SevenNet-l3i5 (machine-learned potential) run on BaSr3Zr4O12 in Pm finished: energy of mixing from SrZrO3 and BaZrO3 in the Pnma structure = 8.853 meV/atom